Computed values

## S_Al at the RuAl(110)/α-quartz SiO₂(0001) coincidence interface with O-terminated SiO₂, solute at the most compressed of the Al sites, 1.26 nm² of interface per solute, matching 10:6 surface unit cells, rotated 0°, SiO₂ at 1.1% and -1% strain
DFT-r2SCAN results
remark: not checked against measurements; an idealized interface, with no sites tried inside the SiO2; the partner has distorted; may not be fully relaxed; the host has moments that may be an artifact; the interface was relaxed in a higher electronic state
impurity segregation energy with respect to a substitutional lattice site in bulk RuAl (negative if bound): -0.76 eV